Calculated properties

When the (001) surface of Mn2Ni4Zn3 (space group C2/m) (22.1 Å film) is calculated with HSE06, the density of electronic states g(E) within roughly 0.2 eV on either side of the Fermi level is 0.317 states/eV per atom, the spin polarisation in the vicinity of the Fermi level is -28.77 % and the maximum spin magnetic moment on a single atom is 4.018 μB.

When HoRh2B2C (space group I4/mmm) is calculated with HSE06 (remark: not the ground state), the computed E_gap is 0.00 eV.

When Fe4CoSb4 (space group I4/m) is calculated with PBEsol, the net magnetic moment μ is 0.89 Bohr magnetons per atom.

We ran MACE-MPA-0 (machine-learned potential) on Ni replacing Cr in A15 Cr3Rh (1 in 24) and found that its substitution energy E_sub is -0.24 eV.

When a neutral Sb vacancy (site 1 of 2) in La8Sb5Te (space group I-4) (28-atom cell) is calculated with r²SCAN, the density of electronic states g(E) within roughly 0.4 eV on either side of the Fermi level is 0.988 states/eV per atom.

When the SrCuAsF (101) surface (space group P4/nmm) (11.0 Å film) is calculated with HSE06, the computed E_gap is 0.00 eV.

We ran PBEsol on Au9Cu (space group P2/m) and found that its density of electronic states g(E) within roughly 0.4 eV on either side of the Fermi level is 0.274 states/eV per atom and its frequency of the highest optical mode at Γ in the computed cell is 195.1 1/cm.

When Hf2Nb2CN3 (space group P4/mmm) is calculated with PBEsol, the density of electronic states g(E) within roughly 0.4 eV on either side of the Fermi level is 0.402 states/eV per atom.

When the CdHg4SSe4 (100) surface (space group I-4m2) (4.3 Å film) is calculated with PBEsol, the EA is 4.24 eV.

We ran r²SCAN on Cl replacing P in TiPt5P (space group P4/mmm) (1 in 4) and found that its a is 3.940 angstrom, its unit-cell parameter c is 7.022 angstrom, its ⟨d_NN⟩ (dopant site, 8-fold coordination) is 2.611 angstrom and its ΔV_atom/V_atom is 2.464 %.

When TiTaNi2Al2Si2 (space group Pmm2) is calculated with MACE-MPA-0 (machine-learned potential) (remark: doubtful: the cell and its end members may not have kept one structure), the formation energy referenced to the Pmm2 phases of TiTaNi2Al4 and TiTaNi2Si4 is 6.914 meV atom⁻¹.

We ran r²SCAN on Zr replacing Mg in MgCN2 (magnesium cyanamide) (space group R-3m) (1 in 16) and found that its total spin moment per cell is 1.999 μB and its maximum spin magnetic moment on a single atom is 1.054 μB.